{"formula": "gas-phase reaction AlMeCl2 + NH3 → AlCl2(NH2) + CH4", "xc": "transition-state theory on CCSD(T)//PBE0-D3(BJ)", "remark": "not checked against measurements; the barrier from the reactants' complex may be much higher", "log10 of the rate per molecule in s⁻¹ at a co-reactant partial pressure of 100 Pa and 200 °C": -0.5, "log10 of the rate per molecule in s⁻¹ at a co-reactant partial pressure of 100 Pa and 300 °C": 0.0, "log10 of the rate per molecule in s⁻¹ at a co-reactant partial pressure of 100 Pa and 400 °C": 0.3}
{"formula": "gas-phase reaction Ir(iPr-amd)(chd) + NH3 → Ir(NH2)(chd) + HiPr-amd", "case": "chd: 1,3-cyclohexadiene, iPr-amd: N,N'-diisopropylacetamidinato", "xc": "transition-state theory on ωB97M(2)//ωB97M-V", "remark": "not checked against measurements; the saddle lies below the separated products; the barrier from the reactants' complex may be much higher", "log10 of the rate per molecule in s⁻¹ at a co-reactant partial pressure of 100 Pa and 200 °C": -2.8, "log10 of the rate per molecule in s⁻¹ at a co-reactant partial pressure of 100 Pa and 300 °C": -1.1, "log10 of the rate per molecule in s⁻¹ at a co-reactant partial pressure of 100 Pa and 400 °C": -0.7}